{"compound": "LaSn2NbO6", "space_group": "P4/mmm", "method": "DFT (r2SCAN)", "remark": "doubtful: the gap is so narrow that the bands may be crossed or inverted", "computed smallest direct gap [eV]": 0.120}